First-principles data

* hydroxylated α-cristobalite SiO2(101) (single silanols, 4.9 OH/nm²), band of the O-H stretch of OH bonded to Zr (one mode per cell) at the reacting site after the step Zr-O-H* + HfCl4 → Zr-O-HfCl3* + HCl (earlier: ZrCl4 binds at O-H and loses Cl as HCl, then H2O replaces the grafted group's Cl with OH, releasing HCl (three times)), cell area 1.6 nm²: r2SCAN+rVV10 (remark: the product may have lower forms) mean bond length ⟨r⟩ of the stretching bonds 0.959 Å, Cartesian spring constant between the bonded atoms along the internuclear axis 50.8 eV/Å²